diamond cubic Si [Fd-3m, No. 227], complex formed by a substitutional Zn dopant and the Ni interstitial (Zn_Si–Ni_i), charge 0, spin 1, about C3v symmetry, nucleus: Ni with 1 Zn at 2.30 Å and 6 Si at 2.48 to 2.59 Å, part of the defect and with the most spin | HSE06 (remark: not checked against measurements; the ground state is unsure) | NQCC of ⁶¹Ni 19.4 MHz | η_EFG 0.00
splitting of surface-bound SiH3Cl into surface-bound SiH2Cl and H on the Ni/Si-terminated (111) face of NiSi already carrying 7.8 adsorbed nickel atoms per square nanometer, 1.16 nm² cell | r²SCAN+rVV10//rev-vdW-DF2 (remark: the same calculation in rev-vdW-DF2 missed its lab check on clean surfaces' barriers; the saddle is mainly another motion than the bond's breaking; it binds differently on the clean surface; the clean surface's value is doubtful) | transition-state energy relative to that on the clean surface, both referenced to the gas phase -1.68 eV